DFT (PBE) gives a sheet of CaH2O2 (-1.5% biaxial strain in its plane) an electron affinity of 1.2 eV. DFT (PBEsol) gives K4AgAuSbP (Cm) a volume per atom of 30 Å³ per atom. DFT (PBEsol) gives ordered Ge1.5Si1.5N4 (R-3m) (-1.2% uniaxial strain along [0001]) a lattice constant a of 5.641 Å, a lattice constant c of 13.71 Å, a ρ of 5.461 g/cm³, an average nearest-neighbor distance of 1.878 Å, a shortest Ge nearest-neighbour distance of 1.866 Å and a longest Ge bond length in the first coordination shell of 1.954 Å. PET-OMat-S (machine-learned potential) gives Ru3Ga2Sb2 (C2/m) a lowest ω_opt(Γ) (< 0 if imaginary) of 69.84 cm^-1. HSE06@PBE gives ordered Cs0.5Rb1.5Se3 (Cm) (-3% biaxial strain in the (001) plane) a theoretical direct gap Eg,dir of 1.422 eV. r2SCAN meta-GGA gives Au4SnSb (R3) (at 4 GPa) a volume per atom of 20 Å³ per atom. PET-OMat-S (machine-learned potential) predicts that SrMgSeTe (R3m) has a formation energy per atom of -1.4 eV/atom. r2SCAN meta-GGA predicts that Li2IrCd (F-43m) has a density of states within about 0.2 eV of the Fermi energy of 0.321 states/eV per atom and a ⟨vF⟩ of 5.739 10⁵ m/s. r2SCAN meta-GGA gives copper indium disulfide (CuInS2) (P3m1) (remark: doubtful: it includes the strain energy of another functional's geometry) a relative energy vs. the I-42d polymorph of 83.35 meV per atom. DFT (PBE) predicts that HfMoN2 (P-6m2) (+2% biaxial strain in the (0001) plane, other dimensions held) has a density of states within about 0.2 eV of the Fermi energy of 0.673 states/eV per atom, an elastic strain energy of 16.28 meV per atom and an avg. in-plane stress (+ = tension) of 11.91 GPa. r2SCAN meta-GGA predicts that InVC2 (P3m1) (remark: doubtful) has a density of states within about 0.2 eV of the Fermi energy of 0.292 states/eV per atom. r2SCAN meta-GGA gives WNb2Mo3Co7 (R3m) (+1.5% biaxial strain in the (11-20) plane) (remark: doubtful) a volume per atom of 13 Å³ per atom. PET-OMat-S (machine-learned potential) gives Cs4ZnCl6 (Im-3m) (-1.5% uniaxial strain along [001]) an elastic strain energy of 0.365 meV per atom and a uniaxial stress (tension positive) of -0.178 GPa. DFT (PBEsol) predicts that cubic caesium lead bromide (Pm-3m) (+5.4% shear strain between [001] and [110]) has a theoretical E_gap of 1.4 eV. PBE+D3 predicts that MgZnSn2O6 (R3) (+2.4% biaxial strain in the (0001) plane) has a conduction-band effective mass of 0.20 m_e. PET-OMAD-S (machine-learned potential) gives ordered Cd0.75Hg0.25Te (P-43m) a G_VRH of 12.47 GPa, a VRH Young's modulus of 33.91 GPa, a c11 of 49.56 GPa, a c12 of 35.51 GPa, a c44 of 18.31 GPa and a Poisson's ratio (Hill) of 0.359.